Simulation summary

Compound, Symmetry, System, Theory, r.m.s. atomic displacement √⟨u²⟩ relative to the lattice sites [Å], "Largest principal strain against the perfect crystal at equal volume, in any cell, uncertain by up to 2 points [%]"
cubic Ir, Fm-3m, "Ga randomly substituted for Ir, 2.9 per 100 lattice sites", GGA-PBEsol, 0.01, 0.1